First-principles data

Within r2SCAN, ZrMnSi2 [Immm] is found to have a unscreened plasma energy of free electrons of 1.74 eV, a least unscreened plasma energy over polarisations of 1.57 eV, a lowest plasmon of 19.61 eV, a sunlight absorbed by an opaque piece of 46 %, a daylight through a 10 nm film of 24 % and a width of hyperbolic range of 0.00 eV.
Within r2SCAN, Ca8Mg2Zn [C2/m, No. 12] is found to have a unscreened plasma energy of free electrons of 3.06 eV, a least unscreened plasma energy over polarisations of 2.95 eV, a lowest plasmon of 9.27 eV, a plasmonic quality −ε1/ε2 at 633 nm of 1.5, a sunlight absorbed by an opaque piece of 29 % and a daylight through a 10 nm film of 57 %.
Within r2SCAN, Zr2ZnGe2 [C2/m, No. 12] is found to have a unscreened plasma energy of free electrons of 2.18 eV, a least unscreened plasma energy over polarisations of 1.80 eV, a lowest plasmon of 17.09 eV, a sunlight absorbed by an opaque piece of 46 %, a daylight through a 10 nm film of 23 % and a width of hyperbolic range of 0.00 eV.
NiCuSn2 [P21/m, No. 11] was studied in r2SCAN, where its unscreened plasma energy of free electrons equals 6.09 eV, its least unscreened plasma energy over polarisations equals 5.10 eV, its lowest plasmon equals 14.99 eV, its plasmonic quality −ε1/ε2 at 633 nm equals 0.37, its sunlight absorbed by an opaque piece equals 30 % and its daylight through a 10 nm film equals 18 %.
Nb5Mn4Fe [P4/mmm] was studied in r2SCAN, where its unscreened plasma energy of free electrons equals 3.99 eV, its least unscreened plasma energy over polarisations equals 3.64 eV, its lowest plasmon equals 11.16 eV, its sunlight absorbed by an opaque piece equals 39 %, its daylight through a 10 nm film equals 10 % and its width of hyperbolic range equals 0.00 eV.
Within r2SCAN, MgGa5 [C2/m, No. 12] is found to have a unscreened plasma energy of free electrons of 9.55 eV, a least unscreened plasma energy over polarisations of 9.15 eV, a lowest plasmon of 13.62 eV, a plasmonic quality −ε1/ε2 at 633 nm of 1.6, a sunlight absorbed by an opaque piece of 12 % and a daylight through a 10 nm film of 10 %.
Mg5Pd2AuIn2 [P4/mbm] was studied in r2SCAN, where its unscreened plasma energy of free electrons equals 6.04 eV, its least unscreened plasma energy over polarisations equals 5.96 eV, its lowest plasmon equals 9.73 eV, its plasmonic quality −ε1/ε2 at 633 nm equals 1.9, its sunlight absorbed by an opaque piece equals 16 % and its daylight through a 10 nm film equals 28 %.
NiRh6Pt [P4/mmm, No. 123] was studied in r2SCAN, where its unscreened plasma energy of free electrons equals 6.87 eV, its least unscreened plasma energy over polarisations equals 6.41 eV, its lowest plasmon equals 8.76 eV, its plasmonic quality −ε1/ε2 at 633 nm equals 1.0, its sunlight absorbed by an opaque piece equals 19 % and its daylight through a 10 nm film equals 12 %.